Simulation summary

According to PBE0-D3(BJ), gaseous Ga(tfac)3 (tfac: trifluoroacetylacetonato) has a r_min(Ga–O), centre to ligand of 1.951 Å, a d_max(Ga-O), center to ligand of 1.964 Å, an IAO atomic charge at the Ga centre of 1.19 e and an atoms-in-molecules (AIM) charge of the central Ga atom of 2.09 e. At the ωB97X-D3(BJ) level, gaseous Ga(OAc)3⁺ (doublet, rearranged, cation of: tris(acetato)gallium) shows a shortest Ga–O distance of 1.924 Å.